Calculated properties

Within DFT-r2SCAN, MgO6Sc2Si (space group I4/m, no. 87) is found to have an average volume per atom of 9 A^3/atom.

Al5P4Sb (space group I-4) (-4.5% biaxial strain in the (001) plane) was studied in GFN1-xTB (tight binding), where its average volume per atom equals 21 A^3/atom.